DFT results

crystal  space group  case  functional  remark  result
Gd2GeO5  C2/c  at 300 K  r2SCAN meta-GGA  -  lattice thermal conductivity along the a axis 2.6 W/m·K; lattice thermal conductivity along [010] 2.6 W/m·K; lattice thermal conductivity along [001] 2.7 W/m·K
MgFeGe2O6  C2/c, #15  for T = 600 K  r2SCAN+U  -  lattice thermal conductivity along the a axis 4.5 W/m·K; lattice thermal conductivity along [010] 4.2 W/m·K; lattice thermal conductivity along [001] 6.3 W/m·K
ordered TiGe0.125Si0.875  P-1, #2  for T = 300 K  r2SCAN meta-GGA  metallic, and in good metals electrons carry most of the heat; the lattice part leaves out scattering by electrons, so may be too high  lattice thermal conductivity along the a axis 16 W/m·K; lattice thermal conductivity along [010] 15 W/m·K; lattice thermal conductivity along [001] 16 W/m·K
ordered Y2Te0.5Se2.5  C2/m, #12  for T = 300 K  r2SCAN+rVV10  -  lattice thermal conductivity 3.1 W/m·K; lattice thermal conductivity without isotope scattering 3.1 W/m·K; lattice thermal conductivity κ_L for 100 nm grains 2.3 W/m·K; lattice thermal diffusivity α_L 2.3 mm²/s; volumetric heat capacity at constant volume 1.34 MJ/(m³ K); mode-heat-capacity-weighted average anharmonic linewidth as a percentage of frequency 1.4